First-principles data

VMoNi12In2 (I4/mmm) by DFT-PBEsol -> formation enthalpy -0.16 eV atom⁻¹
SnCdSe2 (P3m1) by DFT-HSE06 (remark: doubtful: it includes the strain energy of another functional's geometry) -> formation enthalpy -0.38 eV atom⁻¹
Cs2YScTe4 (P-3m1) by SevenNet-l3i5 (machine-learned potential) -> formation enthalpy -1.33 eV atom⁻¹
Ag2Ni (P-3m1) by DFT-PBEsol -> formation enthalpy 0.19 eV atom⁻¹
Hf3SeTe5 (P3m1) by rev-vdW-DF2 -> formation enthalpy -0.90 eV atom⁻¹
RbLiHfF6 (P312) by vdW-DF-C09 -> formation enthalpy -3.64 eV atom⁻¹
C15 PuRh2 by DFT-PBEsol -> formation enthalpy -0.60 eV atom⁻¹ [measured: formation enthalpy = -180 kJ/mol (298 K, Knudsen effusion mass spectrometry)]
BaPbZr2O6 (Amm2) by revTPSS -> formation enthalpy -2.93 eV atom⁻¹
ordered Ba0.5Ca0.5HgBi2 (Imma) by PET-OMAD-S (machine-learned potential) -> formation enthalpy -0.48 eV atom⁻¹
Ni4Cu5In3 (P3m1) by MACE-MPA-0 (machine-learned potential) -> formation enthalpy -0.01 eV atom⁻¹
Ti3Co3Cu4 (P3m1) by PET-OMat-S (machine-learned potential) -> formation enthalpy 0.12 eV atom⁻¹
GaAl3N3As (P3m1) by PET-MAD-S 1.6 (machine-learned potential) -> formation enthalpy -0.86 eV atom⁻¹
MoNb2Si3Ge3 (C2) by DFT-HSE06 -> formation enthalpy -0.42 eV atom⁻¹
In7N3As3Sb (Imm2) by DFT-PBEsol -> formation enthalpy 0.09 eV atom⁻¹
CuRh2Se4 (Fd-3m) by MACE-MPA-0 (machine-learned potential) -> formation enthalpy -0.40 eV atom⁻¹
ordered Cd0.25Zn0.75Se0.25Te0.75 (Amm2) by DFT-PBEsol -> formation enthalpy -0.41 eV atom⁻¹
CaGa2Se2Te2 (Cccm) by DFT-HSE06 -> formation enthalpy -0.96 eV atom⁻¹
Hf4ZnGaN2 (P-6m2) by BEEF-vdW (remark: doubtful: it includes the strain energy of another functional's geometry) -> formation enthalpy -1.00 eV atom⁻¹
ordered InP0.4Sb0.6 (Immm) by DFT-HSE06 (remark: doubtful: it includes the strain energy of another functional's geometry) -> formation enthalpy 0.02 eV atom⁻¹
Ti4MoGa (P4/mcc) by OFR2 -> formation enthalpy -0.06 eV atom⁻¹
BaAg2SnSe2Te2 (Fmm2) by DFT (LDA) (remark: doubtful: it includes the strain energy of another functional's geometry) -> formation enthalpy -0.53 eV atom⁻¹
Mn3Ge (Pm-3n) by rev-vdW-DF2 -> formation enthalpy -0.04 eV atom⁻¹
ordered Y2Si0.5Ge0.5Te (Imma), Imma chemical order, 62% hetero-pairs by MS-PBEl (remark: doubtful: it includes the strain energy of another functional's geometry) -> formation enthalpy -1.17 eV atom⁻¹
Na2ThSb2 (P-3m1) by DFT-r2SCAN -> formation enthalpy -0.82 eV atom⁻¹